First-principles data

compound; symmetry; system; theory; remark; result
an O vacancy in amorphous Ga-Zn oxide (Ga:Zn = 1:5); -; 150-atom sample no. 4, Fermi level at the conduction band minimum, against ½O2; HSE06 (relaxed in HSE06); "a learned potential made the glass; not checked against measurements"; lowest formation energy plus long-range migration barrier (charge +2) 4.65 eV
δ-Ni2Si(100) slab in which one Ni atom 0.7 Å below the Ni-terminated surface is replaced by Ga; -; b < a < c setting, Ga relaxes off-site; rev-vdW-DF2; -; "height of Ga above the clean surface's top atoms 0.47 Å; displacement of Ga from the lattice site 1.15 Å; distance from Ga to the nearest Ni 2.47 Å; distance from Ga to the nearest Si 2.48 Å; Bader charge of Ga 0.25 e; largest displacement of a host atom 0.22 Å"
regular O atom near the a-Al2O3/a-InGaZnO4 interface; -; 1.2 Å into the amorphous Al2O3 from interface 1, total charge +1, reaction: O-H → H on another O, sought towards the channel's middle; HISS + transition-state theory with a kT/h prefactor; "one path at one site in one model; the products have a lower arrangement; not checked against measurements"; "log10 of the zero-point-corrected reverse rate per second (at 125 °C) 0.3; log10 of the zero-point-corrected reverse rate per second (at 400 °C) 5.7"
amorphous HfO2 with 6.7×10¹⁴ OH/cm²; -; "reaction O-H* + Hf(NMe2)4 → O-Hf(NMe2)3* + HNMe2 (Hf(NMe2)4 = tetrakis(dimethylamido)hafnium) at a full inhibitor layer of hexamethyldisilazane (bound by SiMe3(NHSiMe3) + H* → SiC3H9* + SiC3H11N; 2.5 per nm²), less one molecule per cell,, at a gas pressure of 10 Pa, in a 1.19 nm² simulation cell"; transition-state theory on optB88-vdW//r²SCAN+rVV10; "not checked against measurements; from a constrained structure, not a true saddle; one patch of a glass that a learned potential made; the top may be a constrained point on the way into the layer; with estimated vibrations"; "Arrhenius activation energy of the reaction from the adsorbed state (250 °C) 0.31 eV; log10 of the rate constant of the reaction from the adsorbed state in s⁻¹ (250 °C) 9.1; log10 of the reaction probability per collision (250 °C) -0.1"
dissociation of adsorbed CH3CHCH into adsorbed CH2CHCH and H on the Al/Ni-terminated NiAl(110) surface; -; -; rev-vdW-DF2; this method missed its lab check; activation barrier from the adsorbed reactant 1.28 eV
aq. reaction producing P(O)(OH)2(OGeH2GeH3) + GeH4 from H3PO4 + GeH2(GeH3)2; -; un-ionized molecules at 1 M in pure water, without explicit solvation; ωB97M-V/C-PCM//B3LYP-D4; checked against only a few measurements; Gibbs energy of reaction at 25 °C 5.0 kJ/mol
silicon substituting for aluminum at the 180-degree domain wall on (21-30) in wurtzite AlN; -; IDB* inversion domain boundary, kinks every 2½ unit cells, wall step by motion of these kinks, defect charge +1, 1 defect per 82 Å² of wall; r²SCAN+rVV10; "not checked against measurements; uncorrected for its images' field, which can attract the wall"; "binding energy to the wall (positive if they attract) 0.094 eV; size of its energy difference between the two domains 0.000 eV"
W(110), with half a layer of O in threefold hollows (2×1); -; "band of the antisymmetric W-O stretch of O bonded to three W (the lower in wavenumber of 2 such; 8 modes per cell), cell covering 1.1 square nanometres"; rev-vdW-DF2; -; mean length of the stretching bonds 2.062 Å
α-cristobalite SiO2(101) surface with 4.9 single silanols/nm²; -; "etch step (*O)3ZrF + HF(g) → (*O)2ZrF2···*OH (HF adding across the Zr-O back bond; Zr in place of the reacting Si atom), computational cell spanning 1.63 nm² in the surface plane"; RPBE//r²SCAN+rVV10; not checked against measurements; "reaction energy (from the separated reactants to the product) -0.39 eV; reaction energy (from the separated reactants to the product, at the best site found) -0.92 eV"
InGaZnO4 quenched into the amorphous state at 3 K ps⁻¹; -; "In atom (neighbours O at 2.07, 2.10, 2.11, 2.14 and 2.23 Å; nearest metal Ga at 2.93 Å; 2.28 Å from the defect) at an O vacancy (charge +1; the missing O was bonded to 3 In; nearest metals In at 2.1 Å, In at 2.2 Å, In at 2.3 Å, Zn at 2.9 Å and Ga at 3.4 Å)"; HSE06 on r²SCAN geometries; "a learned potential made the glass; this form is never the stable one in HSE06"; "net s spin on the atom (in its PAW sphere) 0.008 electrons; net p spin on the atom (in its PAW sphere) 0.009 electrons; net d spin on the atom (in its PAW sphere) 0.004 electrons"
Sn-doped Si3Ge (P-4m2, 1.5×10²¹ cm⁻³, 4.17% of Si sites substituted); -; ordered alloy, periodic array of neutral dopants, site beside 2 Si and 2 Ge, at the undoped r2SCAN lattice, site symmetry mm2, no spin-orbit coupling; LAK on r²SCAN geometries; "not checked against measurements; another form is close in energy, and other methods may prefer it"; "shift of the valence band edge on doping (aligned at the host's cores) 0.076 eV; spectral weight kept by the valence band edge 95 %; share of the valence band edge on Sn 7.5 %; shift of the conduction band edge on doping (aligned at the host's cores) -0.005 eV; spectral weight kept by the conduction band edge 98 %; share of the conduction band edge on Sn 3.4 %"
amorphous mixed oxide of indium, gallium and zinc in the atomic proportions 4:1:1; -; "O atom (of a hydroxyl; neighbours In at 2.22 Å (which has 6 O), In at 2.28 Å (5 O), In at 2.30 Å (5 O); H at 1.007 Å; 1.01 Å from the defect) at interstitial H (charge +1; as a hydroxyl; nearest metals In at 2.7 Å, Ga at 2.7 Å, In at 2.7 Å, In at 2.8 Å and In at 2.9 Å)"; r²SCAN ΔSCF; "a learned potential made the glass; without the cell's charged background, about 0.2 eV higher per unit of positive charge"; core-level O 1s binding-energy shift (relative to its element's mean in the defect-free film) 1.84 eV
aqueous cleavage of the Ge-Ge bond of Ge(GeH3)(OH)2-GeH3 (a cluster model of germanium) by HF with H3O⁺; -; 3 additional explicit water molecules, 1 M preassociated etchant, associative pathway; PBE0-D3(BJ)/SMD//B3LYP-D4; "this method missed its lab check; in ωB97M-V/SMD it lies below a neighboring minimum, so is no barrier from that side"; Gibbs energy of the third transition state relative to the separated reactants (2 H transfers, 25 °C) 127.6 kJ/mol
bare C54-TiSi2(001); -; "HfCl4 adsorbed on a full inhibitor layer of pyridine (bound by pyridine → C5H4N* + H*; 3.8 per nm²), less one molecule per cell,, 1.57 nm² cell"; r²SCAN+rVV10; "not checked against measurements; the slab has a lower form"; molecular adsorption energy (negative if bound) -1.07 eV
gas-phase ion-pair formation e⁻ + Te(OH)(OEt) → Te(OH)⁻ + OEt⁺ (rearranged) + e⁻; -; -; PBE0-D3(BJ)//ωB97X-D3(BJ); not checked against measurements; thermochemical threshold energy at 0 K 6.86 eV
missing oxygen atom in amorphous In-Ga-Zn oxide with In, Ga and Zn in the atomic ratio 5:1:3; -; independent structural model 2 with 168 atoms; HISS; "a learned potential made the glass; not checked against measurements; the highest saddle's energy is only estimated; corrected for the glass's own relaxation"; long-range migration barrier from the deepest site (charge +2) 1.49 eV
(111) surface of TiN with a full oxygen overlayer where the next nitrogen layer would lie and hydrogen on every third oxygen atom; -; intact adsorbed NO, areal coverage of 1.08 per square nanometer; r²SCAN on r²SCAN+rVV10 geometries; "an idealized termination; a bond of the surface opens"; work function with the adsorbate 4.03 eV
diamond cubic Si; Fd-3m, cubic; iron–hydrogen complex (Fe_i–H_i), total magnetic moment 2 μB for q = +1 and 3 μB for q = 0, metastable configuration at q = 0; HISS; this method missed its lab check; "transition level above valence band (+1/0) 0.83 eV; transition level below conduction band (+1/0) 0.59 eV"
W at the Σ13 (431)[-111] symmetric tilt grain boundary in bcc Mo; -; substituting for Mo, 3.95 solute atoms per nm²; PBEsol + Landauer transport; "the same calculation in r2SCAN missed its lab check on pure metals' clean boundaries; the solute hardly binds there; the solute's site lies off the boundary plane; may not be converged"; "specific resistance added to the clean boundary's 0.009 fΩ m²; specific resistance 0.779 fΩ m²; mean electron reflection probability 48.8 %; Landauer conductance per area 0.6265 ×10¹⁵ S/m²"
ZnTe; F-43m, cubic; Hg replacing Zn at the coherent twin interface with (111) twin plane, twinned by rotation, not reflection, net charge 0; PBEsol on r²SCAN geometries; not checked against measurements; segregation energy (on the site nearest the fault plane, negative if bound) -0.014 eV
4H-SiC; -; substitutional niobium on the silicon site, Si_k site, net magnetic moment 1 μB when the charge is 0 and 2 μB when it is -1; DFT-HSE06; -; "mass-weighted displacement ΔQ between the charge states (0/-1) 1.43 amu^½ Å; largest displacement of an atom between the charge states (0/-1) 0.13 Å"
amorphous mixed oxide of indium, gallium and zinc in the atomic proportions 3:1:2; -; "O atom (of a hydroxyl; neighbours Zn at 1.99 Å (which has 5 O), In at 2.21 Å (6 O), In at 2.45 Å (6 O); H at 0.967 Å; 0.97 Å from the defect) at interstitial H (charge +1; as a hydroxyl; nearest metals Zn at 2.5 Å, Ga at 2.5 Å, In at 2.6 Å, In at 2.8 Å and In at 2.9 Å)"; HSE06 ΔSCF on r²SCAN geometries; "a learned potential made the glass; without the cell's charged background, about 0.2 eV higher per unit of positive charge"; core-level O 1s binding-energy shift (relative to its element's mean in the defect-free film) 1.62 eV
the gas-phase dissociative ionization e⁻ + CI2 → CI + I⁺ + 2 e⁻; -; -; CCSD(T)//ωB97X-D3(BJ); -; thermochemical threshold energy at 0 K 12.30 eV
single Ru adatom on Ta(110) with 0.25 ML Sn substituted into the top layer; -; -; r²SCAN+rVV10; "not checked against measurements; the added element's arrangement is assumed"; barrier for exchange with a surface atom 0.942 eV
CHCHCC adsorbed on Al-terminated Al3Ta(110); -; -; r²SCAN+rVV10//rev-vdW-DF2; the same calculation in rev-vdW-DF2 missed its lab check; formation energy (against CH4(g) and H2(g)) 6.16 eV
Si(100)-(2×1), with one H on each dimer atom versus amorphous SiO2 with 4.1 OH per nm²; -; initial uptake of TiI4 with no inhibitor, precursor at 10 Pa; transition-state theory on HSE06-D3(BJ)//r²SCAN+rVV10 (no better than guessing on published processes); "r2SCAN+rVV10 missed its lab check on sticking probabilities; first steps on ideal surfaces, not a film's selectivity; one patch of a glass that a learned potential made; the limits are for a further step that takes 1 s or no time; the slab has a lower form; this approach missed its lab check on selectivity; uptake on SiO2 may be too low"; "lower limit of log10 of the uptake rate on H-terminated Si over that on SiO2 (250 °C) -11.3; lower limit of log10 of the uptake rate on H-terminated Si over that on SiO2 (400 °C) -8.9; lower limit of log10 of the uptake rate on H-terminated Si over that on SiO2 (550 °C) -7.1; upper limit of log10 of the uptake rate on H-terminated Si over that on SiO2 (250 °C) -6.2; upper limit of log10 of the uptake rate on H-terminated Si over that on SiO2 (400 °C) -4.9; upper limit of log10 of the uptake rate on H-terminated Si over that on SiO2 (550 °C) -3.8"
bixbyite In2O3; -; magnesium–silicon complex (Mg_In–Si_In), defect charge 0, In site with CN = 6, host d(In–O) = 2.13–2.23 Å; DFT-r2SCAN; such values missed their lab check; "initial-state O 1s binding-energy shift from the perfect crystal (one atom 3.2 Å from the defect's centre) -0.69 eV; initial-state O 1s binding-energy shift from the perfect crystal (one atom 3.6 Å from the defect's centre, the lower in value of 2 sorts there) -0.71 eV; initial-state O 1s binding-energy shift from the perfect crystal (one atom 3.6 Å from the defect's centre, the higher in value of 2 sorts there) 0.24 eV; initial-state O 1s binding-energy shift from the perfect crystal (one atom 3.7 Å from the defect's centre) -0.47 eV; initial-state O 1s binding-energy shift from the perfect crystal (one atom 4.0 Å from the defect's centre) -0.48 eV"
the reaction SiHF2* → SiF2* + H* on Si-terminated PtSi(011) (axes b < a < c); -; -; rev-vdW-DF2; not checked against measurements; reaction energy (each species adsorbed separately) -0.35 eV
Ta2N; P-31m, trigonal; chlorine trapped by the nitrogen vacancy, the lowest of the inequivalent N sites, Cl next to 6 Ta, including the vacancy's formation, Cl taken from HCl with release of H2, removed N referred to the pure element; RPBE on rescaled r²SCAN geometries; not checked against measurements; "solution energy (without zero-point energy) 6.86 eV; solution energy (with zero-point energy from r2SCAN) 6.88 eV"
ligand-exchange equilibrium [Si(OH)4] + C3H6O3 ⇌ [Si(C3H5O3)(OH)3] + H2O in water; -; ligand, in any protonation state: L-lactate; r²SCAN-D4/SMD//B3LYP-D4 with 12 explicit outer waters; not checked against measurements, and ωB97M-V/SMD's mean absolute error on binding constants is 1.8 log units; log10 of the equilibrium constant at 25 °C -2.5
CCCC* dissociation to 2 C2* on the Si termination of NbSi2(10-12); -; -; harmonic transition-state theory on r²SCAN+rVV10//rev-vdW-DF2; the same calculation in rev-vdW-DF2 missed its lab check on barriers; "log10 of the forward rate constant in s⁻¹ (200 °C) -1.7; log10 of the forward rate constant in s⁻¹ (300 °C) 1.0; log10 of the forward rate constant in s⁻¹ (400 °C) 2.9; log10 of the backward rate constant in s⁻¹ (300 °C, per site at unit coverages) 8.5"
oxygen at the coincidence-lattice interface between Mo(110) and bcc Ta(110); -; areal solute density 1/0.63 nm⁻², commensurate 9:8 surface cells, θ = 19.5°, ε(Ta) = 1.1%, 1.1%; DFT-PBEsol; "not checked against measurements; an idealized interface, with no sites tried inside the Ta; an atom of the conductor has entered the other material"; segregation energy from an interstitial site in bulk Mo (negative if bound) (most stable site) -2.37 eV